Calculated properties

Crystal  Case  Theory  Remark  Result
p(2×2) asymmetric-dimer phase of bare Si(100)  band of the rock of CH3 bonded to N (the 2nd highest in wavenumber of 3 such; one mode per cell) at the reacting site after the step SiMe3(NMe2) → SiMe3* + NMe2*, computational cell 1.2 nm² in area  rev-vdW-DF2  not checked against measurements; the product may have lower forms  IR band intensity per simulation cell (electric field along the surface normal) 2.0 km/mol
NH2/NH-terminated β-Si3N4(0001) (6.0 NH2 nm⁻², 6.0 NH nm⁻²)  band of the umbrella of SiH3 bonded to N (mixed with the antisymmetric deformation of SiH3 bonded to N; one mode per cell) at the reacting site after the step N-H* + SiH3(NiPr2) → N-SiH3* + HNiPr2, computational cell 1.5 nm² in area  PBEsol  not checked against measurements; the product may have lower forms  IR band intensity per simulation cell (electric field along the surface normal) 1.2 km/mol
low-cristobalite SiO2(101) (NH2 coverage: 4.9 nm⁻²)  band of the Si-N stretch of NH2 bonded to Si (mixed with the motion of the slab's own bonds; 3 modes per cell) at the reacting site before the step N-H* + Hf(NEtMe)4 → N-Hf(NEtMe)3* + HNEtMe, computational cell 1.6 nm² in area  r²SCAN+rVV10  not checked against measurements; one of several forms of this termination  IR band intensity per simulation cell (electric field along the surface normal) 150 km/mol
hydroxylated m-HfO2(-111) with 2.3 terminal and 2.3 bridging OH groups per nm²  band of the O-H stretch of OH bonded to Hf (one mode per cell) at the reacting site before the step O-H* + SiMe3Cl → O-SiMe3* + HCl, computational cell 1.3 nm² in area  PBEsol  not checked against measurements  IR band intensity per simulation cell (electric field along the surface normal) 10 km/mol
hydroxylated α-Al2O3(0001) with a bridging OH density of 15.3 nm⁻²  band of the O-H stretch of OH bonded to two Al (mixed with the O-H stretch of weakly hydrogen-bonded OH bonded to two Al; one mode per cell) at the reacting site after the step O-H* + SiH2Cl2 → O-SiH2Cl* + HCl, computational cell 1.4 nm² in area  PBEsol  not checked against measurements; the product may have lower forms  IR band intensity per simulation cell (electric field along the surface normal) 45 km/mol
Ge(110) covered with hydrogen except at the reacting site  band of the bend of GeH bonded to three Ge (the lower in wavenumber of 2 such; one mode per cell) at the reacting site after the step GeH3* → GeH* + H2(g) (at two bonded surface atoms (Ge-GeH3 and Ge-H)), computational cell 1.4 nm² in area  PBEsol  not checked against measurements; the product may have lower forms  IR band intensity per simulation cell (electric field along the surface normal) 1.7 km/mol
AlN(10-10), with one NH2 on each top Al and one H on each top N  band of the antisymmetric N-H stretch of hydrogen-bonded NH2 bonded to Al (one mode per cell) at the reacting site after the step N-H* + Hf(NMe2)4 → N-Hf(NMe2)3* + HNMe2, 0.9 nm² cell  PBEsol  not checked against measurements; the product may have lower forms; rough, from few k-points  infrared band strength per cell, summed over the two in-plane axes 93 km/mol
bare ruthenium (0001) substrate  band of the C-H stretch of CH3 bonded to N (the lower in wavenumber of 2 such; 2 modes per cell) at the reacting site before the step NMe2* + H* → HNMe2 (earlier: HNMe2 dissociates at a bond to H), computational cell 1.0 nm² in area  rev-vdW-DF2  not checked against measurements  IR band intensity per simulation cell (electric field along the surface normal) 14 km/mol
amorphous Si2N2O slab bearing 1.7 NH2, 3.4 OH and 3.4 NH per square nanometer of surface  band of the N-H stretch of hydrogen-bonded NH bonded to two Si (mixed with the O-H stretch of hydrogen-bonded OH bonded to Si; the higher in wavenumber of 2 such; one mode per cell), computational cell 1.2 nm² in area  r²SCAN+rVV10  not checked against measurements; one small patch, and a learned potential made the glass  IR band intensity per simulation cell (electric field along the surface normal) 3.4 km/mol
amorphous InGaZnO4 surface with 6.9 OH groups per nm²  band of the torsion of OH bonded to Ga (mixed with the bend of OH bonded to two Zn; 2 modes per cell), computational cell 1.2 nm² in area  rev-vdW-DF2  not checked against measurements; one small patch, and a learned potential made the glass  IR band intensity per simulation cell (electric field along the surface normal) 2.3 km/mol
H/Si0.25Ge0.75(001)-(2×1) (covered except at the reacting site)  band of the rock of GeH3 bonded to Si (mixed with the motion of the slab's own bonds; 4 modes per cell) at the reacting site after the step Ge2H6(g) → GeH3* + GeH3* (at the two atoms of one dimer (bare Si and bare Si)), computational cell 2.5 nm² in area  r²SCAN+rVV10  not checked against measurements; this method's intensities are noisy on Si and Ge, and weak ones by twofold or more; the product may have lower forms  IR band intensity per simulation cell (electric field along the surface normal) 0.7 km/mol